First-principles data

r²SCAN+rVV10 run on hexafluoroacetylacetone (enol) adsorbed on α-cristobalite SiO2(101) with 2.4 OSiMe3 and 2.4 OH per nm², coverage 0.61 per nm², intact (remark: distant slab atoms move, so it may depend on the cell's size; one of several forms of this termination; at best metastable, as a reacted form is lower in r2SCAN+rVV10) finished: shortest nonbonded distance from adsorbate H to surface O = 2.11 Å, largest change in O-H bond length on adsorption = -0.020 Å